Computed values

Crystal	Symmetry	System	Functional	Remark	Result
alpha-cristobalite SiO2 (101) surface carrying 4.9 × 10¹⁴ single silanols/cm²	-	band of the antisymmetric Mo-Cl stretch of Cl bonded to Mo (one mode per cell) at the reacting site before the step O-MoCl4* + BEt3 → O-MoEtCl3* + BEt2Cl (earlier: MoCl5 binds at O-H and loses Cl as HCl), 1.6 nm² cell	DFT (PBEsol)	not checked against measurements; less sure, as it couples to atoms that were held	IR band intensity per simulation cell (electric field along the surface normal) 0.7 km/mol
interstitial H in amorphous In-Sn-Zn-O with an In:Sn:Zn atomic ratio of 4:1:1	-	150-atom sample no. 2	DD-PBE0 + transition-state theory with r2SCAN prefactors	a learned potential made the glass; the activation energy is too high, to judge by measurements on In-Ga-Zn oxides	E_a of defect diffusion in charge state +1, 100–400 °C 1.13 eV; log₁₀(D₀ / cm² s⁻¹) for charge state +1, 100–400 °C -1.4
glassy GeSe2	-	reaction Se-Se + HCl → Se-Cl + H-Se of one molecule with one Se-Se bond, at one 2.34 Å bond picked for a low transition state and for a low product, with the attacked Se bonded to 1 Se and 1 Ge, and the leaving Se to 1 Se and 1 Ge at an angle of 101° to the bond	r2SCAN+rVV10	a learned potential made the glass; counted from a lower form of the glass	ZPVE contribution to the reactant-complex energy (w.r.t. the infinitely separated molecule and glass) 0.04 eV
cubic Y2O3	-	Ca–Ge defect pair (Ca_Y–Ge_Y), charge +1, spin 1/2, on the Y site with 6 O at a mean 2.28 Å and the Y site with 6 O at a mean 2.28 Å, about C1 symmetry, nucleus: Ca with 6 O at 2.32 to 2.60 Å, part of the defect, 2.38 Å from the atom with the most spin	r2SCAN on HSE06 geometries	-	calcium-43 NQCC -4.35 MHz; N↑ − N↓ in the atom's Voronoi cell -0.004 electrons
ordered Hf0.5Zr0.5O2	Pc, no. 7	La–Ti defect pair (La_Zr–Ti_Hf), polar orthorhombic phase, Hf and Zr in alternate (001) planes, charge -2, spin 1/2, about C1 symmetry, nucleus: Hf with 7 O at 2.04 to 2.23 Å, 3.49 Å from the atom with the most spin	r2SCAN on HSE06 geometries	hardly checked against measurements for such a metal; the isotropic part lacks core polarization	isotropic component of the ¹⁷⁷Hf hyperfine tensor 5.62 MHz; ¹⁷⁷Hf anisotropic hyperfine parameter b (A∥ = a + 2b) 0.16 MHz
monoclinic HfO2	P2_1/c, no. 14	La–Cu defect pair (La_Hf–Cu_i), net spin 0 μB at charge 0 and 1 μB at charge -1, in a metastable form at charge 0	r2SCAN meta-GGA	one charge is never the lowest (negative U); the host also self-traps holes; such barriers missed their lab check, and real ones can be far lower	classical hole-capture energy barrier from the crossing of the configuration-coordinate curves, initial charge -1 2.36 eV
TS2 for H3O⁺-promoted hydrolytic cleavage of the Ge–O bond of Ge(SiH3)3–OH, a cluster model of SiGe, in water	-	3 further explicit waters, etchant at 1 mol/L, associative path; at this point: Ge-O breaks and H transfer	B3LYP-D4/C-PCM	-	Ge(central)–O(leaving) bond length 2.731 Å; imaginary frequency magnitude 478 cm^-1
α-Al2O3	R-3c	interstitial O next to interstitial O, charge +2, C1 symmetry, local vibrational mode: the 2nd highest of 2, mainly a stretch of O-O	r2SCAN meta-GGA	its lab check passed, but had no case like this	vibrational frequency in the harmonic approximation 1098 cm^-1; harmonic frequency with ¹⁸O replacing ¹⁶O at both O sites of the defect 1067 cm^-1; localized-mode frequency in the harmonic approximation with an O at 1.38 Å from the defect's O labeled as ¹⁸O rather than ¹⁶O 1069 cm^-1
loss of one H atom from adsorbed CH2CHCH2 to the Ir(100) surface, leaving CH2CHCH* and H*	-	-	rev-vdW-DF2	this method missed its lab check	activation barrier relative to the adsorbed reactant 0.31 eV
antipolar orthorhombic (Pbca) Hf0.5Zr0.5O2 with Sr on 3.12% of the cation sites and W on 3.12% of the cation sites	-	stress-free, one quasi-random Hf15Zr15SrWO64 cell	HSE06 on r2SCAN+rVV10 geometries	not checked against measurements	energy of the highest filled state with respect to the polar Pca2_1 phase's, with the anions as the alignment reference 0.00 eV; conduction band edge relative to that of the polar Pca21 phase, with levels aligned at the anions -0.07 eV
ferroelectric Pca2_1 Hf0.5Zr0.5O2(111) film sandwiched between Ru(0001) electrodes under short-circuit conditions	-	6 cation planes thick, ordered alloy, hcp Ru strained to fit the film, abrupt single-domain model, polarization counted from cubic fluorite, with Zr in place of all the outermost cations at its top interface, polarized away from the top interface, at the interface that the polarization points away from	r2SCAN+rVV10	not checked against measurements	vertical distance between the outermost film cations and the electrode's surface plane 2.90 Å; vertical buckling in the electrode's terminating layer at the interface 0.15 Å; Bader charge summed over the near half of the electrode, per interface area 1.40 e/nm²; mean Bader charge q_Bader of the film's outermost O -1.25 e; z(outermost O) − z(outermost cations) in the film (z pointing outward) 0.99 Å
vacant O site near the amorphous Al2O3/monolayer WSe2 interface	-	5.5 Å into the amorphous Al2O3 from interface 2, at a site bonded to 3 Al, Fermi level at the VBM of monolayer WSe2, against O2 molecules	HSE06+D3(BJ)	one site in one model; not checked against measurements	ΔE_f, charge state +1 5.36 eV; ΔE_f, charge state 0 6.16 eV